crystal, symmetry, system, theory, remark, result
Ca2FeO3Br, P4/nmm, -, DFT-r2SCAN, -, bulk elastic modulus 42 GPa
Zr3In, "Pm-3m, no. 221", -, DFT-r2SCAN, -, density 7.24 g/cc; decomposition energy ΔE_d (compound minus competing phases) -42 meV/atom; cohesive energy 5.16 eV/atom; density of states at the Fermi energy 0.70 per eV per atom
LuMoO4, "C2/c, no. 15", -, "r2SCAN+U, with HSE06's ε∞", -, max. Gamma-point phonon frequency (incl. LO/TO splitting) 844 cm⁻¹
KTa2Te4, "C2/m, no. 12", "wavelength: 1550, thickness: 10", DFT-r2SCAN, -, lowest plasma energy ħω_p over all polarisations 0.99 eV; middle principal plasma frequency normalised by the highest 0.53; reflectivity at 1550 nm 40 %; −ε_1/ε_2 at 1550 nm 0.00; lightness L* 63; a* value 1
Sr2ScRuO6, C2/m, -, DFT-r2SCAN, -, net magnetic moment μ 0.00 μB per atom
ordered Sc0.25Ga0.75N, "Cm, no. 8", -, DFT-r2SCAN, -, "a-axis lattice thermal conductivity at 300 K (r2SCAN, phonon BTE) 61.91 W m⁻¹ K⁻¹; b-axis lattice thermal conductivity at 300 K from the Boltzmann transport equation with r2SCAN 80.80 W m⁻¹ K⁻¹; κ_L along c at 300 K (r2SCAN-BTE) 58.42 W m⁻¹ K⁻¹; mean free path above which phonons carry half of the heat at 300 K (Boltzmann transport, r²SCAN) 159.4 nm; κ_L (avg., isotopically pure, 300 K, r2SCAN-BTE) 69.79 W m⁻¹ K⁻¹; relative weight of four-phonon processes in the scattering of heat-conducting phonons at 300 K (r2SCAN Boltzmann transport) 3.0 %"
PrFeGe3, I4mm, -, "Meep, on r2SCAN", -, wire-grid polarisation extinction ratio for 365 nm light 36.5 dB; transmittance of the wire-grid polariser at a wavelength of 365 nm 65 %
Ta2N, "P-31m, no. 162", -, "Eliashberg theory (on r2SCAN's linear response, with PBEsol's spin-orbit correction)", -, "r2SCAN electronic specific heat coefficient γ, including any spin-orbit correction 3.03 mJ/(mol K²); T_c (anisotropic Eliashberg, r2SCAN, any SOC correction included) 0.5 K; electron-phonon coupling strength 0.42; superconducting transition temperature from isotropic Eliashberg theory 0.5 K; clean-limit λ_L (r2SCAN, SOC-corrected where applicable) 61 nm; ξ_clean (r²SCAN, incl. spin-orbit coupling correction, if any) 1055 nm"
Na4PbO4, "Cmcm, no. 63", -, DFT-r2SCAN, -, volume per atom 15.6 Å³/atom
KBaLaWO6, F-43m, -, DFT-HSE06, -, theoretical bandgap 3.95 eV
GaMoO3, "C2/c, no. 15", -, r2SCAN+U, -, mean free path at which the normalized cumulative κ_ph reaches 0.5 at 300 K in r²SCAN+U BTE calculations 110.7 nm; four-phonon scattering fraction for heat-carrying modes at 300 K from the Boltzmann transport equation with r2SCAN+U 9.1 %
A15 Mo3Si (310), -, -, DFT-r2SCAN, -, surface energy σ 2.92 J m-2
Ag2HgSnTe2S2 (110), "C2, no. 5", -, DFT-r2SCAN, perhaps lowered by a distortion, surface energy σ 0.22 J m-2
BaMg10Ag2, Fmmm, -, DFT-r2SCAN, -, E_f -0.09 eV/atom
MoTeS, P-3m1, -, r2SCAN+rVV10, -, bulk elastic modulus 45 GPa
Ti3Pd4, I4/mmm, (112) surface, DFT-r2SCAN, -, surface energy σ 1.73 J m-2